Calculations on a Gd-on-Bi substitution in tetragonal zircon bismuth vanadate (#141) (sublattice concentration 1/6) with EV93 yield a net magnetic moment of the simulation cell (spin only) of 7.006 μB and a highest spin magnetic moment among all atomic sites of 6.759 μB.
Calculations on a Si-on-N substitution (next to 1 Al and 3 Ga) in AlGa3N4 (#25) (sublattice concentration 1/16) with TASK yield a net magnetic moment of the simulation cell (spin only) of 1 μB and a highest spin magnetic moment among all atomic sites of 0.237 μB.
Calculations on a neutral Rh-on-Au antisite defect in Ga2AuRhSr (#129) (30-atom simulation cell) with r²SCAN+SOC yield a near-Fermi-level density of states (DOS, window half-width ≈ 0.4 eV) of 0.389 states/eV per atom.
With r2SCAN, we obtain for BaPbOsO6 (C2) a cell volume per atom of 17.0 Å^3/atom.
Calculations on the (11-20) ZrScPSe surface (#160) (7.3 Å thick film) with r²SCAN+rVV10 yield a near-Fermi-level density of states (DOS, window half-width ≈ 0.2 eV) of 0.574 states/eV per atom.
Calculations on Pd6Y2Sb3 (#189) with r2SCAN yield a cell volume per atom of 20.6 Å^3/atom.
Calculations on GaAlCu2O4 (#44) with r2SCAN yield an excess enthalpy over a mechanical mixture of P63/mmc CuAlO2 and P63/mmc CuGaO2 of 8.991 meV per atom.
Calculations on the (100) ZnCa3 surface (#62) (7.9 Å thick film) with LDA yield a near-Fermi-level density of states (DOS, window half-width ≈ 0.2 eV) of 0.917 states/eV per atom.
With PBEsol, we obtain for a neutral C vacancy defect in Zr4CO (#30) (24-atom simulation cell) a near-Fermi-level density of states (DOS, window half-width ≈ 0.4 eV) of 0.744 states/eV per atom.
With HSE12s, we obtain for the (110) IrTi3O surface (#63) (8.6 Å thick film) a near-Fermi-level density of states (DOS, window half-width ≈ 0.4 eV) of 0.467 states/eV per atom.
Calculations on ZrTeS4 (#10) with LDA yield a calculated smallest direct gap of 0.848 eV.
Calculations on the (110) Ir4Ru surface (#87) (12.8 Å thick film) with r2SCAN yield a near-Fermi-level density of states (DOS, window half-width ≈ 0.2 eV) of 1.033 states/eV per atom.